Simulation summary

Within HSE06, the V(O)-Ga(Al) complex in theta-Al2O3 (charge +1, spin 1/2, on the Al site with 4 O at a mean 1.77 Å and the O site with 3 Al at a mean 1.83 Å, about Cs symmetry, nucleus: O with 4 Al at 1.85 to 2.00 Å, 4.05 Å from the atom with the most spin) (remark: this charge is never the stable one) is found to have a principal component of A(¹⁷O) with the smallest absolute value of -10.5 MHz, a ¹⁷O A-tensor eigenvalue of intermediate magnitude of -10.6 MHz, a ¹⁷O HFC principal value Aii (greatest in magnitude) of -17.6 MHz and a core-polarization contribution to the ¹⁷O isotropic hyperfine coupling constant of 1.54 MHz.
Within HSE06, the Li(i)-Si(Hf) complex in monoclinic HfO2 (P2_1/c, #14) (charge 0, spin 1/2, about C1 symmetry, nucleus: O with 1 Li at 2.04 Å and 3 Hf at 2.10 to 2.15 Å, 2.87 Å from the atom with the most spin) (remark: this charge is never the stable one) is found to have a principal component of A(¹⁷O) with the smallest absolute value of -28.6 MHz, a ¹⁷O A-tensor eigenvalue of intermediate magnitude of -28.8 MHz, a ¹⁷O HFC principal value Aii (greatest in magnitude) of -43.9 MHz and a core-polarization contribution to the ¹⁷O isotropic hyperfine coupling constant of 3.54 MHz.
The H(i)-La(Zr) complex in monoclinic ZrO2 (charge +1, spin 1/2, about C1 symmetry, nucleus: O with 3 Zr at 2.15 to 2.25 Å and 1 La at 2.41 Å, 4.48 Å from the atom with the most spin) was studied in HSE06 (remark: a lower, rearranged state exists), where its principal component of A(¹⁷O) with the smallest absolute value equals -1.13 MHz, its ¹⁷O A-tensor eigenvalue of intermediate magnitude equals -1.16 MHz, its ¹⁷O HFC principal value Aii (greatest in magnitude) equals -7.08 MHz and its core-polarization contribution to the ¹⁷O isotropic hyperfine coupling constant equals 1.62 MHz.